DFT results

K3CeF6 (space group P21/c)
functional: r2SCAN+U
atomic volume: 19.6 Å³ per atom

Br2HTlV (space group Cmcm)
functional: HSE06
atomic volume: 25.6 Å³ per atom

B6TiZr2 (space group P6/mmm)
functional: r²SCAN
atomic volume: 9.8 Å³ per atom

Mo2PbS6Sn (space group P2)
functional: r2SCAN+rVV10
atomic volume: 21.3 Å³ per atom

GdAu2In7 (space group I4/mmm)
functional: r²SCAN
atomic volume: 24.1 Å³ per atom

Br7In3Se (space group P3m1)
functional: r2SCAN+rVV10
atomic volume: 29.7 Å³ per atom

FeNaO6Tc2 (space group R3)
functional: r2SCAN+U
atomic volume: 10.9 Å³ per atom

RbNa2FeO2 (space group I4/mmm)
functional: r²SCAN
atomic volume: 17.6 Å³ per atom

B4NaO8Sm (space group P2_12_12)
functional: r²SCAN
atomic volume: 11.2 Å³ per atom

BiCsRb2 (space group F-43m)
functional: r2SCAN+rVV10
atomic volume: 46.5 Å³ per atom

I2Se2Zr (space group C2/m)
functional: r2SCAN+rVV10
atomic volume: 32.6 Å³ per atom

CrFeMgO4 (space group Imma)
functional: r2SCAN+U
atomic volume: 10.6 Å³ per atom